Simulation summary

CuHg2AlTe4 (I-4), temperature: 300, grain: 20 by Boltzmann equation in r2SCAN -> mean lattice thermal conductivity at 300 K by the Boltzmann equation in r2SCAN 1.18 W/(m K), lattice thermal conductivity in its worst direction at 300 K by the Boltzmann equation in r2SCAN 1.15 W/(m K), ratio of the best direction's lattice thermal conductivity to the worst's at 300 K by the Boltzmann equation in r2SCAN 1.08, mean width of the phonons, as a share of their frequency, at 300 K by the Boltzmann equation in r2SCAN 4.18 %, share of the lattice thermal conductivity that is tunnelling between modes at 300 K by the Boltzmann equation in r2SCAN 5.65 %, mean lattice thermal conductivity in r2SCAN at 300 K in grains of 20 nm 0.406 W/(m K)
aluminium tetraoxycarbide (Cmc21), temperature: 300, grain: 55 by Boltzmann equation in r2SCAN -> mean lattice thermal conductivity at 300 K by the Boltzmann equation in r2SCAN 47.72 W/(m K), lattice thermal conductivity in its worst direction at 300 K by the Boltzmann equation in r2SCAN 37.08 W/(m K), ratio of the best direction's lattice thermal conductivity to the worst's at 300 K by the Boltzmann equation in r2SCAN 1.61, mean width of the phonons, as a share of their frequency, at 300 K by the Boltzmann equation in r2SCAN 0.39 %, share of the lattice thermal conductivity that is tunnelling between modes at 300 K by the Boltzmann equation in r2SCAN 0.55 %, mean lattice thermal conductivity in grains of 55 nm at 300 K by the Boltzmann equation in r2SCAN 13.95 W/(m K)
As1 P1 Si1 Zn1 (Cc), temperature: 300 by Boltzmann equation in r2SCAN -> mean lattice thermal conductivity at 300 K by the Boltzmann equation in r2SCAN 22.59 W/(m K), lattice thermal conductivity in its worst direction at 300 K by the Boltzmann equation in r2SCAN 21.08 W/(m K), ratio of the best direction's lattice thermal conductivity to the worst's at 300 K by the Boltzmann equation in r2SCAN 1.14, mean width of the phonons, as a share of their frequency, in r2SCAN at 300 K 0.7 %, share of the lattice thermal conductivity that is tunnelling between modes at 300 K by the Boltzmann equation in r2SCAN 0.30 %
ordered Mg0.5Hg0.5Te (I-42d), temperature: 300 by Boltzmann equation in r2SCAN -> mean lattice thermal conductivity at 300 K by the Boltzmann equation in r2SCAN 0.79 W/(m K), lattice thermal conductivity in its worst direction at 300 K by the Boltzmann equation in r2SCAN 0.79 W/(m K), ratio of the best direction's lattice thermal conductivity to the worst's at 300 K by the Boltzmann equation in r2SCAN 1.01, mean width of the phonons, as a share of their frequency, at 300 K by the Boltzmann equation in r2SCAN 4.41 %, share of the lattice thermal conductivity that is tunnelling between modes at 300 K by the Boltzmann equation in r2SCAN 10.39 %
WZ indium monophosphide, temperature: 300, grain: 2 by Boltzmann equation in r2SCAN+rVV10 -> mean lattice thermal conductivity at 300 K by the Boltzmann equation in r2SCAN 58.25 W/(m K), lattice thermal conductivity in its worst direction at 300 K by the Boltzmann equation in r2SCAN 57.46 W/(m K), ratio of the best direction's lattice thermal conductivity to the worst's at 300 K by the Boltzmann equation in r2SCAN 1.04, mean width of the phonons, as a share of their frequency, at 300 K by the Boltzmann equation in r2SCAN 0.26 %, share of the lattice thermal conductivity that is tunnelling between modes at 300 K by the Boltzmann equation in r2SCAN 0.08 %, mean lattice thermal conductivity in grains of 2 nm at 300 K by the Boltzmann equation in r2SCAN 0.863 W/(m K) [experimental value: InP (F-43m): thermal conductivity 0.68 W/(cm K) (300 K, n-type)]
Sc3InS6 (C2/c), temperature: 300 by Boltzmann equation in r2SCAN -> mean lattice thermal conductivity at 300 K by the Boltzmann equation in r2SCAN 2.23 W/(m K), lattice thermal conductivity in its worst direction at 300 K by the Boltzmann equation in r2SCAN 1.97 W/(m K), ratio of the best direction's lattice thermal conductivity to the worst's at 300 K by the Boltzmann equation in r2SCAN 1.25, mean width of the phonons, as a share of their frequency, at 300 K by the Boltzmann equation in r2SCAN 2.53 %, share of the lattice thermal conductivity that is tunnelling between modes at 300 K by the Boltzmann equation in r2SCAN 15.37 %
orthorhombic magnesium silicon nitride (Pna21), temperature: 300 by Boltzmann equation in r2SCAN -> mean lattice thermal conductivity at 300 K by the Boltzmann equation in r2SCAN 58.09 W/(m K), lattice thermal conductivity in its worst direction at 300 K by the Boltzmann equation in r2SCAN 54.13 W/(m K), ratio of the best direction's lattice thermal conductivity to the worst's at 300 K by the Boltzmann equation in r2SCAN 1.13, mean width of the phonons, as a share of their frequency, at 300 K by the Boltzmann equation in r2SCAN 0.40 %, share of the lattice thermal conductivity that is tunnelling between modes at 300 K by the Boltzmann equation in r2SCAN 1.00 % [experimental value: thermal conductivity 21.9 W/(m K) (ceramic)]
Ag1 Ga1 S3 Zn1 (I-42d), temperature: 300 by Boltzmann equation in r2SCAN -> mean lattice thermal conductivity at 300 K by the Boltzmann equation in r2SCAN 2.10 W/(m K), lattice thermal conductivity in r2SCAN at 300 K in the worst direction 2.06 W/(m K), ratio of the lattice thermal conductivity in r2SCAN at 300 K in the best direction to that in the worst 1.03, mean width of the phonons, as a share of their frequency, in r2SCAN at 300 K 2.1 %, share of the lattice thermal conductivity that is tunnelling between modes at 300 K by the Boltzmann equation in r2SCAN 9.73 %
Bi1 Ca2 F1 (Cmcm), temperature: 300 by Boltzmann equation in r2SCAN -> mean lattice thermal conductivity at 300 K by the Boltzmann equation in r2SCAN 1.68 W/(m K), lattice thermal conductivity in its worst direction at 300 K by the Boltzmann equation in r2SCAN 1.30 W/(m K), ratio of the best direction's lattice thermal conductivity to the worst's at 300 K by the Boltzmann equation in r2SCAN 1.61, mean width of the phonons, as a share of their frequency, at 300 K by the Boltzmann equation in r2SCAN 5.30 %, share of the lattice thermal conductivity that is tunnelling between modes at 300 K by the Boltzmann equation in r2SCAN 9.30 %
Ge2 S3 (C2), temperature: 300 by Boltzmann equation in r2SCAN+D4 -> mean lattice thermal conductivity at 300 K by the Boltzmann equation in r2SCAN 2.57 W/(m K), lattice thermal conductivity in its worst direction at 300 K by the Boltzmann equation in r2SCAN 1.08 W/(m K), ratio of the lattice thermal conductivity in r2SCAN with dispersion forces at 300 K in the best direction to that in the worst 3.22, mean width of the phonons, as a share of their frequency, in r2SCAN with dispersion forces at 300 K 1.3 %, share of the lattice thermal conductivity that is tunnelling between modes at 300 K by the Boltzmann equation in r2SCAN 3.00 %
stannite CZGeS, temperature: 300 by Boltzmann equation in r2SCAN -> mean lattice thermal conductivity at 300 K by the Boltzmann equation in r2SCAN 9.48 W/(m K), lattice thermal conductivity in its worst direction at 300 K by the Boltzmann equation in r2SCAN 8.86 W/(m K), ratio of the best direction's lattice thermal conductivity to the worst's at 300 K by the Boltzmann equation in r2SCAN 1.11, mean width of the phonons, as a share of their frequency, at 300 K by the Boltzmann equation in r2SCAN 2.37 %, share of the lattice thermal conductivity that is tunnelling between modes at 300 K by the Boltzmann equation in r2SCAN 1.66 %
zinc-blende beryllium telluride, temperature: 300 by Boltzmann equation in r2SCAN+rVV10 -> mean lattice thermal conductivity at 300 K by the Boltzmann equation in r2SCAN 83.50 W/(m K), lattice thermal conductivity in its worst direction at 300 K by the Boltzmann equation in r2SCAN 83.50 W/(m K), ratio of the best direction's lattice thermal conductivity to the worst's at 300 K by the Boltzmann equation in r2SCAN 1.00, mean width of the phonons, as a share of their frequency, at 300 K by the Boltzmann equation in r2SCAN 0.20 %, share of the lattice thermal conductivity that is tunnelling between modes at 300 K by the Boltzmann equation in r2SCAN 0.26 %